Zr4NbC3N2 (R-3m) was studied in GGA-PBEsol, where its N(E) within ~0.2 eV of E_F equals 0.232 states/eV per atom.
Within AM05, indium monophosphide (P6₃/mmc) is found to have a N(E) within ~0.2 eV of E_F of 0.356 states/eV per atom and an average v_F of 6.580 10⁵ m/s.
Within SOGGA, Al3 Ga1 Mn1 (Imma) (spin-restricted) is found to have a N(E) within ~0.2 eV of E_F of 0.549 states/eV per atom and a total energy relative to the ferromagnetically initialized calculation of 10.20 meV per Mn atom.
Within OFR2, Cu3 In2 Sb1 (P4/mmm) is found to have a N(E) within ~0.2 eV of E_F of 0.357 states/eV per atom.
VW3N5 (Cm) was studied in r²SCAN, where its N(E) within ~0.2 eV of E_F equals 0.449 states/eV per atom.
Au2 Ga2 Pd3 (C2/m) (-3% strain along the [001] axis, no transverse cell relaxation) was studied in HSE, where its N(E) within ~0.2 eV of E_F equals 0.260 states/eV per atom, its total energy per atom referenced to zero strain equals 7.471 meV per atom and its uniaxial stress σ (positive in tension) equals -5.150 GPa.
Within GGA-PBEsol, Cu2 In1 Y2 (P4/mbm) is found to have a N(E) within ~0.2 eV of E_F of 0.779 states/eV per atom.
Zr2MnFeIr2Al2 (P-4m2) was studied in r²SCAN+rVV10, where its N(E) within ~0.2 eV of E_F equals 0.411 states/eV per atom, its electron spin polarization in an energy window around E_F equals 40.43 % and its largest on-site spin moment equals 3.967 Bohr magnetons.
Ta4P5 (I4/m) was studied in r²SCAN, where its N(E) within ~0.2 eV of E_F equals 0.442 states/eV per atom.
Within HSE, Al3 Pt1 Ru2 (P4/mmm) (at 20 GPa) is found to have a N(E) within ~0.2 eV of E_F of 0.189 states/eV per atom.
C2 Mn1 W1 (P6₃/mmc) (constrained to the MnWN₂ lattice) was studied in r²SCAN, where its N(E) within ~0.2 eV of E_F equals 0.218 states/eV per atom and its largest on-site spin moment equals 3.125 Bohr magnetons.
Ba6 Cu1 Mg1 (I4/mmm) was studied in r²SCAN, where its N(E) within ~0.2 eV of E_F equals 1.185 states/eV per atom, its isotropic shear modulus μ (Hill approximation) equals 7.32 GPa, its E_VRH equals 18.09 GPa, its elastic constant C11 equals 19.83 GPa, its elastic constant C12 equals 9.16 GPa and its elastic constant C13 equals 6.24 GPa.